Calculated properties

PET-OMAD-S (machine-learned potential) gives the (11-20) surface of InGaAsSb in P3m1 (6.5 Å film) a surface energy of 0.36 J/m2.
GGA-PBE predicts that the (1 1 0) facet of BN in F-43m (7.7 Å thick layer) has an electron affinity of 4.14 eV. When BN (cubic, F-43m) is measured, the electron affinity is -0.3 eV.